Computed values

Formula; Symmetry; System; Functional; Calculated band gap [eV]
K2Mg2Si2O7; P-31m; under an applied pressure of 3 GPa; DFT-HSE06; 7.24
CdNbCu4; F-43m; -; DFT-HSE06; 0.00
GaPbIO6; P312; (0001) biaxial strain, ε = +0.5%; DFT-HSE06; 3.01
Ag2CdI4 (silver cadmium iodide); P-42m; -; DFT-PBEsol; 1.61